Simulation summary

formula; space group; case; functional; ΔEf [eV/atom]
monoclinic C₈H₆Cl₂Cu₂N₄; P2₁/c; -; r2SCAN+rVV10; -0.03
Ni0.254Al0.746; Fm-3m; random alloy; r2SCAN; -0.24
Mo₀.₂₅W₀.₇₅Se₂; P6₃/mmc; random substitutional alloy; r2SCAN+rVV10; -0.65
Sr0.5Ba1.5Ti6O13; C2/m; random alloy; r2SCAN+U; -3.34
GeAs4Te7; P-3m1; -; r2SCAN+rVV10; 0.00
rock-salt NdP; -; -; r2SCAN; -1.79
LaAu3F12; R-3c; -; r2SCAN; -2.02
Ti2Al0.25Sn0.75C; P63/mmc; random alloy; r2SCAN; -0.81